{"compound": "(111)-oriented TiN with O on every N site of the next growth layer and H attached to one of every three such O atoms", "system": "Al atom (in C5H14AlO; bonded to O and 2 C, and to O of the surface) of reacted AlMe2(OiPr) (turned into C5H14AlO (with H from the slab, on O)), coverage 1.08 × 10¹⁴ cm⁻²", "method": "r2SCAN+rVV10", "remark": "an idealized termination; other products may be lower", "bond length Al-O [Å]": 1.85, "bond length Al-C [Å]": 1.97, "bond length Al-O (to the surface) [Å]": 1.82, "height above the adsorbate-free surface's top heavy atom [Å]": 1.9}
{"compound": "Hf0.5Zr0.5O2:Mn (Pca2₁, 9.38% cation-site substitution, 4.69% of O sites vacant for charge balance)", "system": "0 GPa, Zr15Hf14Mn3O61 quasirandom supercell, single configuration", "method": "r2SCAN+rVV10", "remark": "not checked against measurements", "lattice constant a [Å]": 5.213, "lattice constant b [Å]": 5.048, "lattice constant c [Å]": 5.077}
{"compound": "p(2×2)-O/Ir(111) (0.25 ML, fcc hollow)", "system": "N atom (in C10H28N5Ta; bonded to 2 C and Ta; N-C 1.32 to 1.47 Å, N-Ta 2.23 Å) of reacted Ta(NMe2)5 (split into C10H28N5Ta (on Ir and O) and 2 × H (on Ir)), coverage 0.98 × 10¹⁴ cm⁻²", "method": "RPBE ΔSCF on r2SCAN+rVV10 geometries", "remark": "not checked against measurements; other products may be lower", "core-level N 1s binding-energy shift (relative to N bonded to 2 C and Ta in gaseous Ta(NMe2)5, the mean over its unlike such atoms, after adding the adsorbate-free surface's work function) [eV]": 0.20}
{"compound": "deprotonation of [Co(C2H7NO)(H2O)4]²⁺ in water to give [Co(C2H7NO)(OH)(H2O)3]⁺ and H⁺", "system": "ligand, in any protonation state: ethanolamine", "method": "ωB97M-V/SMD//B3LYP-D4 with 12 explicit outer waters", "remark": "this method missed its lab check; the method's mean absolute error on like measurements is 1.6 log units", "pKa at 25 °C": 7.6, "standard Gibbs energy of reaction at 25 °C [kJ/mol]": 43.4}
{"compound": "Si(111) with every top Si atom bearing a single H", "system": "etch step (*Si)3SiH + H2O(g) → (*Si)2SiH(OH) + *SiH (H2O breaking the Si-Si back bond), 1.15 nm² slab cell", "method": "transition-state theory on r2SCAN+rVV10", "remark": "this method missed its lab check on barriers", "log10 of the rate of crossing the barrier in s⁻¹ (from the gas at 1 Torr, per free site, 25 °C)": -24.4, "log10 of the rate of crossing the barrier in s⁻¹ (from the gas at 1 Torr, per free site, 250 °C)": -12.9, "log10 of the rate of crossing the barrier in s⁻¹ (from the gas at 1 Torr, per free site, 600 °C)": -6.6}
{"compound": "fluorinated monoclinic ZrO2(-111), with 18.0 F per nm²", "system": "etch step *ZrF5 + *O + HF(g) + HF(g) → *ZrF5-F + *O-H + HF(g) (HF splitting its H-F bond over ZrF5 and O, with a second HF as the proton's relay), A_cell = 1.33 nm²", "method": "r2SCAN+rVV10", "remark": "the surface is metastable, as it has a lower form", "zero-point correction to the co-adsorption energy of both molecules before reaction [eV]": 0.16}
{"compound": "amorphous In-Ga-Zn oxide (In:Ga:Zn = 3:1:2)", "system": "In atom (bonded to 5 O; 2.53 Å from the defect) at interstitial H (charge +1; as a hydroxyl; nearest metals Zn at 2.4 Å, In at 2.5 Å, Ga at 2.6 Å, Ga at 2.9 Å and In at 2.9 Å)", "method": "LAK on r2SCAN geometries", "remark": "such values missed their lab check, which had only other elements; a learned potential made the glass; includes a lasting rearrangement of the glass", "quadrupole coupling C_Q of ¹¹⁵In [MHz]": 76}
{"compound": "Si2H6* dissociation to SiH3SiH2* + H* over the Ru/Si-terminated CsCl-type RuSi(110) slab", "method": "rev-vdW-DF2", "remark": "this method missed its lab check; it probably has a faster way to split", "energy of the transition state relative to the gas-phase reactant [eV]": -2.32}